## cadmium tin selenide Cd3SnSe4 in Pm-3m, No. 221
PET-OMAD-S (machine-learned potential) results
B0: 63 GPa